crystal; symmetry; functional; remark; result
Mn6Si6Zr; P6/mmm; r²SCAN; -; "modulus of rigidity 132 GPa; E-modulus 315 GPa"
Ag2CaTe2; P-3m1; AFQMC on the volume (with the RPA's size correction); -; "bulk modulus from auxiliary-field quantum Monte Carlo 44.5 GPa; V_AFQMC 27.47 Å3/atom; auxiliary-field quantum Monte Carlo correction to the volume -0.5 %"
scheelite-type BaO4W; -; HSE; -; total magnetic moment per atom 0.00 μB per atom
B-phase O2V; -; a test of r2SCAN+U's magnetic order (no splitting calculated); not an altermagnet; HSE06-calculated average altermagnetic (AM) splitting of opposite-spin bands 0.000 eV